We ran optB88-vdW//r²SCAN+rVV10 on the reaction MoCl5 → MoCl4* + Cl* at a full inhibitor layer of (dimethylamino)trimethylsilane (bound by SiMe3(NMe2) → SiC5H14N* + ½ H2; 2.0 per nm²) on clean Mo(110) (1.54 nm² cell) (remark: not checked against measurements; from a constrained structure, not a true saddle; the inhibitors move aside, over an unknown barrier) and found that its saddle-point energy relative to the isolated reactants is -5.71 eV.
We ran transition-state theory on RPBE//r²SCAN+rVV10 on the etch step (*O)3SiF + HF(g) + iPrOH(g) → (*O)2SiF2 + *OH + CH3(CH(CH3)(OH))(g) (HF breaking the Si-O back bond, with iPrOH as the proton's relay) on (101)-oriented α-cristobalite SiO2 with 4.9 single surface silanol groups per square nanometer (1.63 nm² cell) (remark: r2SCAN+rVV10 missed its lab check on barriers; a higher saddle may lie on the way; a lower path may exist; the products lie above the transition state) and found that its log₁₀[k(25 °C)/s⁻¹] for reaction from the adsorbed complex is -20.1, its log₁₀[k(250 °C)/s⁻¹] for reaction from the adsorbed complex is -6.4 and its log₁₀[k(600 °C)/s⁻¹] for reaction from the adsorbed complex is 0.9.
When the gas-phase ligand exchange GaF3 + SiH3N(CH3)2 → Ga(N(CH3)2)F2 + SiH3F is calculated with ωB97X-D3(BJ), the ΔrS(298 K, 1 bar) is -6.7 J/(mol K) and the ΔZPE of reaction is 0.6 kJ mol⁻¹.
We ran B2GP-PLYP-D3(BJ)//ωB97X-D3(BJ) on the process C3F6(g) + e⁻ → CF3CCF2⁺(g, rearranged) + F(g) + 2e⁻ (parent molecule: hexafluoropropene) (remark: this method's mean absolute error is over its lab check's limit) and found that its thermochemical onset at 0 K is 12.73 eV.
We ran r²SCAN-D4//ωB97X-D3(BJ) on gaseous PbCl⁻ (triplet, anion of: lead monochloride) (remark: the singlet is spin-contaminated, so the true gap is probably about twice this) and found that its singlet energy relative to the triplet (without ZPE) is 0.22 eV.
We ran HISS on one absorbed water molecule (undissociated or split into a hydroxyl pair) in an amorphous oxide with cation ratio In:Ga:Zn = 1:3:2 (at a site beside a void where it rests at charge 0 as two hydroxyls, with O bonded to Ga at 1.89 Å, Zn at 2.00 Å, Zn at 2.28 Å, and O bonded to Ga at 1.94 Å, Zn at 1.99 Å) (remark: a learned potential made the glass; not checked against measurements, and a related check on crystals missed; one site in one model) and found that its energy difference ΔE (two hydroxyls minus intact molecule) is -0.97 eV.
We ran r²SCAN+rVV10//rev-vdW-DF2 on the reaction cyclo[C(C)CHCHCHCH]* + O* → cyclo[C(C)CCHCHCH]* + OH* on Ir(211) (remark: not checked against measurements) and found that its reaction energy relative to isolated adsorbed species, without coadsorbate interactions is 0.08 eV.
We ran ωB97M-V/SMD//B3LYP-D4 with no outer waters on the aqueous conversion of [Hf(C6H5O7)(OH)(H2O)3] (distorted capped trigonal prismatic, singlet, ligand bound by 1 alcohol O and 2 carboxyl O, protonated at carboxyl O) to [Hf(C6H6O7)(OH)2(H2O)] (octahedral, singlet, ligand bound by 1 alcohol OH and 2 carboxyl O, protonated at carboxyl O and coordinated alcohol O) (balanced by liquid water; ligand, in any protonation state: citrate) (remark: not checked against measurements) and found that its standard Gibbs energy change (ΔG°, 25 °C) is 4.7 kJ mol⁻¹.
We ran rev-vdW-DF2 on the CHCHCHCO* + O* → CCHCHCO* + OH* step on the (111) surface of Rh (remark: this method missed its lab check) and found that its ETS − EIS, with the reactants adsorbed separately as the initial state is 1.28 eV.
We ran ωB97M-V//r²SCAN+rVV10 on H2 on F- and NH-terminated β-Si3N4(0001) (6.0 and 6.0 per nm², respectively) (coverage 0.67 per nm², intact) (remark: not checked against measurements) and found that its adsorption energy, defined as E(adsorbate/surface) − E(surface) − E(free adsorbate) is -0.09 eV.
We ran optB88-vdW//PBE0-D3(BJ) on the gas-phase reaction Nb(CH3)3Cl2 → Nb(CH3)2Cl2 + CH3 (remark: not checked against measurements) and found that its ΔHr(T = 298 K) is 209.9 kJ mol⁻¹.
We ran r²SCAN+rVV10 on HfO2 with the monoclinic P21/c structure and 12.5% cationic substitution by Ce (clamped to the polar phase's (111) plane at +2% biaxial strain, in its own lowest orientation, one quasi-random Hf28Ce4O64 cell) and found that its mean Bader charge on Ce atoms is 2.41 e, its mean Bader charge on Hf atoms is 2.72 e and its mean Bader charge on O atoms is -1.34 e.